{"compound": "Bi2PtK2", "space_group": "Cmcm", "method": "r²SCAN+rVV10", "net moment [μB/atom]": 0.0}